When a platinum-on-aluminum substitution (PtAl) in 2H-aluminum nitride (charge +1, spin 1, about C3v symmetry, nucleus: Al with 4 N at 1.87 to 1.89 Å, 3.18 Å from the atom with the most spin, mean of 6 alike) is calculated with r2SCAN on HSE06 geometries, the quadrupole coupling eQVzz/h of ²⁷Al is -2.53 MHz and the net spin on the atom (in its Voronoi cell) is 0.013 electrons.